{"formula": "NaAuS2", "sg": "Pmmm", "xc": "DFT (r2SCAN)", "mean atomic volume [Å³/atom]": 22.8}
{"formula": "TaRuCoMg", "sg": "F-43m", "xc": "DFT (LDA)", "mean atomic volume [Å³/atom]": 13.7}
{"formula": "MgCu2GeTe4", "sg": "I-42m", "case": "at a pressure of 2 GPa", "xc": "DFT (PBEsol)", "mean atomic volume [Å³/atom]": 26.9}
{"formula": "ordered BaCaSi0.5Ge0.5S4", "sg": "Pm", "xc": "GAM", "mean atomic volume [Å³/atom]": 26.3}
{"formula": "Y2PTe", "sg": "C2/m", "xc": "hybrid DFT (HSE06)", "mean atomic volume [Å³/atom]": 25.6}
{"formula": "NaRhSSe", "sg": "R3m", "xc": "DFT (r2SCAN)", "mean atomic volume [Å³/atom]": 19.3}
{"formula": "ordered Sn0.25Si0.75", "sg": "Cm", "xc": "HISS", "mean atomic volume [Å³/atom]": 23.0}
{"formula": "Au6LiAg", "sg": "Cmmm", "xc": "DFT (r2SCAN)", "mean atomic volume [Å³/atom]": 17.0}